DFT results

According to r2SCAN meta-GGA, SrZnGe$_{2}$ (strontium zinc germanide) (Cmcm) has a ρ of 5.61 g cm⁻³, an E$_{hull}$ (compound itself excluded from the hull) of 20 meV atom⁻¹, a cohesive energy per atom of 3.21 eV/atom and a Fermi-level density of states of 0.26 per eV per atom. According to r2SCAN+U, MnAsO$_{4}$ (P2$_{1}$/c) has a ρ of 4.46 g cm⁻³ and an E$_{hull}$ (compound itself excluded from the hull) of -3 meV atom⁻¹. At the r2SCAN+rVV10 level, Ca3PBr3 (Pm-3m) shows a ρ of 3.27 g cm⁻³, an E$_{hull}$ (compound itself excluded from the hull) of 20 meV atom⁻¹ and a cohesive energy per atom of 4.12 eV/atom. As measured, LiNO3 (R-3c) has a density of 2.38 g/cm³ (298 K). According to r2SCAN meta-GGA, lithium nitrate (LiNO3) (R-3c) has a ρ of 2.42 g cm⁻³, an E$_{hull}$ (compound itself excluded from the hull) of -268 meV atom⁻¹ and a cohesive energy per atom of 4.01 eV/atom. At the r2SCAN meta-GGA level, cubic Laves phase LuCo2 (Fd-3m) shows a ρ of 11.09 g cm⁻³, an E$_{hull}$ (compound itself excluded from the hull) of -22 meV atom⁻¹, a cohesive energy per atom of 4.79 eV/atom and a Fermi-level density of states of 1.10 per eV per atom. According to r2SCAN meta-GGA, LaFeSi (P4/nmm) has a ρ of 5.97 g cm⁻³, an E$_{hull}$ (compound itself excluded from the hull) of 62 meV atom⁻¹, a cohesive energy per atom of 4.90 eV/atom and a Fermi-level density of states of 0.74 per eV per atom. At the r2SCAN meta-GGA level, SrNiH$_{6}$ (strontium nickel hydride) (R$\bar{3}$m) shows a ρ of 3.37 g cm⁻³, an E$_{hull}$ (compound itself excluded from the hull) of 3 meV atom⁻¹ and a cohesive energy per atom of 2.88 eV/atom. At the r2SCAN+U level, BiMnO(AsO$_{4}$) (P$\bar{1}$) shows a ρ of 6.25 g cm⁻³ and an E$_{hull}$ (compound itself excluded from the hull) of -24 meV atom⁻¹. When Fe2O3 (hematite, R-3c) is measured, the density is 5.25 g/cm³. At the r2SCAN+U level, post-perovskite Fe2O3 (Cmcm) shows a ρ of 5.55 g cm⁻³ and an E$_{hull}$ (compound itself excluded from the hull) of 176 meV atom⁻¹. According to r2SCAN meta-GGA, the Ca-Ti-Bi compound CaTi$_{3}$Bi$_{4}$ (Fmmm) has a ρ of 8.68 g cm⁻³, an E$_{hull}$ (compound itself excluded from the hull) of -51 meV atom⁻¹, a cohesive energy per atom of 3.61 eV/atom and a Fermi-level density of states of 0.34 per eV per atom. According to r2SCAN+rVV10, C2H7NS (Cc) has a ρ of 1.25 g cm⁻³, an E$_{hull}$ (compound itself excluded from the hull) of 78 meV atom⁻¹ and a cohesive energy per atom of 3.80 eV/atom. According to r2SCAN meta-GGA, the Tl-Pb compound Tl$_{8}$Pb (I4/mmm) has a ρ of 11.22 g cm⁻³, an E$_{hull}$ (compound itself excluded from the hull) of 9 meV atom⁻¹, a cohesive energy per atom of 2.16 eV/atom and a Fermi-level density of states of 0.42 per eV per atom. At the r2SCAN meta-GGA level, Ga$_{2}$Al$_{4}$O$_{8}$(O$_{2}$) (Pnnm) shows a ρ of 3.52 g cm⁻³, an E$_{hull}$ (compound itself excluded from the hull) of 111 meV atom⁻¹ and a cohesive energy per atom of 5.64 eV/atom. At the r2SCAN meta-GGA level, chalcopyrite BeGeAs$_{2}$ shows a ρ of 4.85 g cm⁻³, an E$_{hull}$ (compound itself excluded from the hull) of -65 meV atom⁻¹ and a cohesive energy per atom of 3.59 eV/atom. According to r2SCAN meta-GGA, the Hf-Ni-Ga compound Hf$_{4}$NiGa (P4/mcc) has a ρ of 12.45 g cm⁻³, an E$_{hull}$ (compound itself excluded from the hull) of 26 meV atom⁻¹, a cohesive energy per atom of 5.87 eV/atom and a Fermi-level density of states of 0.92 per eV per atom. At the r2SCAN meta-GGA level, ZnAlPS (Pmm2) shows a ρ of 3.22 g cm⁻³ and a cohesive energy per atom of 3.69 eV/atom. According to r2SCAN meta-GGA, Li$_{3}$ScCl$_{6}$ (lithium scandium chloride) (C2) has a ρ of 2.22 g cm⁻³, an E$_{hull}$ (compound itself excluded from the hull) of 1 meV atom⁻¹ and a cohesive energy per atom of 3.87 eV/atom. At the r2SCAN meta-GGA level, Ba$_{3}$SrO$_{4}$ (barium strontium oxide) (Amm2) shows a ρ of 5.73 g cm⁻³, an E$_{hull}$ (compound itself excluded from the hull) of 35 meV atom⁻¹ and a cohesive energy per atom of 5.19 eV/atom. At the r2SCAN meta-GGA level, the Sr-Rh-Sn compound Sr$_{3}$RhSn$_{3}$ (Imm2) shows a ρ of 5.35 g cm⁻³, an E$_{hull}$ (compound itself excluded from the hull) of 73 meV atom⁻¹, a cohesive energy per atom of 3.63 eV/atom and a Fermi-level density of states of 0.61 per eV per atom. According to r2SCAN meta-GGA, NbVSi$_{4}$ (niobium vanadium silicide) (P2) has a ρ of 5.21 g cm⁻³, an E$_{hull}$ (compound itself excluded from the hull) of 30 meV atom⁻¹, a cohesive energy per atom of 5.43 eV/atom and a Fermi-level density of states of 0.44 per eV per atom. At the r2SCAN+rVV10 level, AgAlSnSe4 (I-4) shows a ρ of 5.06 g cm⁻³, an E$_{hull}$ (compound itself excluded from the hull) of 14 meV atom⁻¹ and a cohesive energy per atom of 3.61 eV/atom. According to r2SCAN meta-GGA, TaMo7 (Immm) has a ρ of 11.13 g cm⁻³, an E$_{hull}$ (compound itself excluded from the hull) of 3 meV atom⁻¹, a cohesive energy per atom of 5.99 eV/atom and a Fermi-level density of states of 0.47 per eV per atom. At the r2SCAN+rVV10 level, Mg$_{3}$Se$_{2}$S (Cc) shows a ρ of 2.93 g cm⁻³, an E$_{hull}$ (compound itself excluded from the hull) of 39 meV atom⁻¹ and a cohesive energy per atom of 3.83 eV/atom. According to rev-vdW-DF2, PdThTe$_{2}$ (palladium thorium telluride) (P3m1) has a ρ of 7.67 g cm⁻³ and an E$_{hull}$ (compound itself excluded from the hull) of 59 meV atom⁻¹.